First-principles data

We ran r²SCAN-D4//ωB97X-D3(BJ) on the CH$_2$⁺ + H + 2e⁻ channel in electron ionization of gaseous CH$_3$ (remark: not checked against measurements) and found that its thermodynamic energy threshold E$_{thr}$ at 0 K is 15.22 eV.

We ran CCSD(T)//ωB97X-D3(BJ) on the gas-phase dissociative ionization e⁻ + InMe2(SMe) → InMe(SMe)⁺ + CH3 + 2 e⁻ (remark: not checked against measurements) and found that its thermodynamic energy threshold E$_{thr}$ at 0 K is 9.04 eV.

When the gas-phase ion-pair process e⁻ + SiCl(NH$_2$)$_2$ → SiCl(NH$_2$)⁺ + NH$_2$⁻ + e⁻ is calculated with CCSD(T)//ωB97X-D3(BJ) (remark: not checked against measurements), the thermodynamic energy threshold E$_{thr}$ at 0 K is 10.76 eV.

When the gas-phase dissociative ionization e⁻ + WF2(NH2) → WF(NH2)⁺ + F + 2 e⁻ is calculated with PBE0-D3(BJ)//ωB97X-D3(BJ) (remark: not checked against measurements; a ground state's spin is unsure), the thermodynamic energy threshold E$_{thr}$ at 0 K is 13.00 eV.

When the gas-phase ion-pair formation e⁻ + IrCp(CO)(PF3) → Ir(CO)(PF3)⁺ + Cp⁻ + e⁻ is calculated with B2GP-PLYP-D3(BJ)//ωB97X-D3(BJ) (remark: not checked against measurements), the thermodynamic energy threshold E$_{thr}$ at 0 K is 10.89 eV.

We ran PBE0-D3(BJ)//ωB97X-D3(BJ) on the OH⁺ + TaCl$_3$ + 2e⁻ fragmentation channel of gas-phase TaCl$_3$(OH) under electron impact (remark: not checked against measurements; a ground state's spin is unsure) and found that its thermodynamic energy threshold E$_{thr}$ at 0 K is 17.80 eV.

When the gas-phase dissociative electron attachment e⁻ + MoCl4(NEtMe) → MoCl3(NEtMe) + Cl⁻ is calculated with PBE0-D3(BJ)//ωB97X-D3(BJ) (remark: not checked against measurements), the thermodynamic energy threshold E$_{thr}$ at 0 K is -1.18 eV.

When the gas-phase dissociative ionization e⁻ + In(OiPr)2 → In(OiPr) + OiPr⁺ (rearranged) + 2 e⁻ is calculated with B2GP-PLYP-D3(BJ)//ωB97X-D3(BJ) (remark: not checked against measurements), the thermodynamic energy threshold E$_{thr}$ at 0 K is 6.84 eV.

We ran PBE0-D3(BJ)//ωB97X-D3(BJ) on the gas-phase dissociative ionization e⁻ + PtMe(cod) → PtMe + cod⁺ + 2 e⁻ (cod: 1,5-cyclooctadiene) (remark: not checked against measurements) and found that its thermodynamic energy threshold E$_{thr}$ at 0 K is 10.60 eV.

We ran B2GP-PLYP-D3(BJ)//ωB97X-D3(BJ) on the gas-phase dissociative electron attachment e⁻ + PdCp(OH) → PdCp + OH⁻ (remark: not checked against measurements; a ground state's spin is unsure; a structure keeps a stray imaginary mode) and found that its thermodynamic energy threshold E$_{thr}$ at 0 K is 0.96 eV.

When the gas-phase dissociative electron attachment e⁻ + Ni(CO)2(N2) → Ni(CO)2⁻ + N2 is calculated with PBE0-D3(BJ)//ωB97X-D3(BJ) (remark: not checked against measurements; the double hybrid and the other functionals disagree), the thermodynamic energy threshold E$_{thr}$ at 0 K is -0.03 eV.

We ran ωB97M-V//ωB97X-D3(BJ) on the gas-phase ion-pair process e⁻ + Ni(NH$_2$)$_2$ → Ni(NH$_2$)⁺ + NH$_2$⁻ + e⁻ (remark: not checked against measurements) and found that its thermodynamic energy threshold E$_{thr}$ at 0 K is 10.20 eV.

When the gas-phase dissociative electron attachment e⁻ + SiF3(StBu) → SiF2(StBu) + F⁻ is calculated with PBE0-D3(BJ)//ωB97X-D3(BJ) (remark: not checked against measurements), the thermodynamic energy threshold E$_{thr}$ at 0 K is 3.36 eV.

We ran r²SCAN-D4//ωB97X-D3(BJ) on the gas-phase DEA reaction C$_2$H + e⁻ → CH + C⁻ (parent molecule: ethynyl radical) (remark: not checked against measurements) and found that its thermodynamic energy threshold E$_{thr}$ at 0 K is 6.30 eV.

When the gas-phase ion-pair formation e⁻ + Ga(C5Me5)Me2 → GaMe2⁺ + C5Me5⁻ + e⁻ is calculated with ωB97M-V//ωB97X-D3(BJ) (remark: not checked against measurements), the thermodynamic energy threshold E$_{thr}$ at 0 K is 7.30 eV.

When the CH$_3$⁺ + HOCO + 2e⁻ fragmentation channel of gas-phase AcOH under electron impact (parent molecule: acetic acid) is calculated with r²SCAN-D4//ωB97X-D3(BJ), the thermodynamic energy threshold E$_{thr}$ at 0 K is 13.92 eV.

When the gas-phase dissociative electron attachment e⁻ + CrO2Br → CrOBr⁻ + O is calculated with r²SCAN-D4//ωB97X-D3(BJ) (remark: not checked against measurements), the thermodynamic energy threshold E$_{thr}$ at 0 K is 3.21 eV.

We ran B2GP-PLYP-D3(BJ)//ωB97X-D3(BJ) on the gas-phase DEA reaction HfOI + e⁻ → HfO⁻ + I (remark: not checked against measurements; includes a large, rough spin-orbit shift) and found that its thermodynamic energy threshold E$_{thr}$ at 0 K is 2.45 eV.

When the gas-phase EI fragmentation pathway AlCl(PH$_3$) + e⁻ → [AlCl]⁺ + PH$_3$ + 2e⁻ is calculated with PBE0-D3(BJ)//ωB97X-D3(BJ) (remark: not checked against measurements), the thermodynamic energy threshold E$_{thr}$ at 0 K is 9.30 eV.

When the gas-phase electron-impact dissociative ionization VOBr$_2$ + e⁻ → Br⁺ + VOBr + 2e⁻ is calculated with CCSD(T)//ωB97X-D3(BJ) (remark: not checked against measurements; some of this molecule's thresholds have a large triples correction), the thermodynamic energy threshold E$_{thr}$ at 0 K is 15.24 eV.

When the gas-phase dissociative ionization e⁻ + MnH(CO)4 → Mn(CO)4 + H⁺ + 2 e⁻ is calculated with ωB97M-V//ωB97X-D3(BJ) (remark: not checked against measurements; a ground state's spin is unsure), the thermodynamic energy threshold E$_{thr}$ at 0 K is 16.34 eV.

We ran r²SCAN-D4//ωB97X-D3(BJ) on the NH$_2$⁺ + Br + 2e⁻ channel in electron ionization of gaseous NH$_2$Br (remark: not checked against measurements) and found that its thermodynamic energy threshold E$_{thr}$ at 0 K is 13.14 eV.

When the gas-phase ion-pair formation e⁻ + GeMe3(NC4H8) → GeMe3⁻ + NC4H8⁺ (rearranged) + e⁻ (ligand: pyrrolidino) is calculated with PBE0-D3(BJ)//ωB97X-D3(BJ) (remark: not checked against measurements), the thermodynamic energy threshold E$_{thr}$ at 0 K is 7.25 eV.

We ran ωB97M-V//ωB97X-D3(BJ) on the gas-phase dissociative electron attachment e⁻ + ZnEt(NMe2) → ZnEt + NMe2⁻ (remark: not checked against measurements) and found that its thermodynamic energy threshold E$_{thr}$ at 0 K is 2.43 eV.